Crystal  Space group  Method  Result
trigonal SnTmRbI6  P312  r2SCAN+rVV10  electron density of states mass 2.6 m_e; effective density of conduction states at 300 K 1.1e+20 per cm³; distance to the next conduction band 0.16 eV; hole mass 4.6 m_e; hole density of states mass 5.7 m_e; effective density of valence states at 300 K 3.4e+20 per cm³
monoclinic Tl2RbCsCl4  P2/m  r2SCAN+rVV10  electron density of states mass 0.51 m_e; effective density of conduction states at 300 K 9e+18 per cm³; distance to the next conduction band 0.59 eV; hole mass 2.0 m_e; hole density of states mass 2.6 m_e; effective density of valence states at 300 K 1e+20 per cm³
gamma-SeO2  -  r2SCAN+rVV10  electron density of states mass 2.1 m_e; effective density of conduction states at 300 K 7.6e+19 per cm³; distance to the next conduction band 0.00 eV; hole mass 4.4 m_e; hole density of states mass 5.5 m_e; effective density of valence states at 300 K 3.2e+20 per cm³
orthorhombic WBa2O5  Pnma  DFT-r2SCAN  electron density of states mass 4.6 m_e; effective density of conduction states at 300 K 2.5e+20 per cm³; distance to the next conduction band 0.00 eV; hole mass 6.1 m_e; hole density of states mass 9.9 m_e; effective density of valence states at 300 K 7.8e+20 per cm³
trigonal HfLi2Br6  P-31m  r2SCAN+rVV10  electron density of states mass 9.8 m_e; effective density of conduction states at 300 K 7.8e+20 per cm³; distance to the next conduction band 0.03 eV; hole mass 1.3 m_e; hole density of states mass 2.7 m_e; effective density of valence states at 300 K 1.1e+20 per cm³
tetragonal InMnMgO4  P4122  r2SCAN+U  electron density of states mass 5.4 m_e; effective density of conduction states at 300 K 3.1e+20 per cm³; distance to the next conduction band of its spin 0.00 eV; hole mass 12 m_e; hole density of states mass 14 m_e; effective density of valence states at 300 K 1.4e+21 per cm³
monoclinic Fe4P3O12  C2/c  r2SCAN+U  electron density of states mass 17 m_e; effective density of conduction states at 300 K 1.7e+21 per cm³; distance to the next conduction band of its spin 0.00 eV; hole density of states mass 22 m_e; effective density of valence states at 300 K 2.6e+21 per cm³; distance to the next valence band of its spin 0.00 eV
monoclinic Fe3Se4S2  Pm  DFT-r2SCAN  electron density of states mass 3.0 m_e; effective density of conduction states at 300 K 1.3e+20 per cm³; distance to the next conduction band 0.04 eV; hole mass 0.94 m_e; hole density of states mass 1.4 m_e; effective density of valence states at 300 K 4.1e+19 per cm³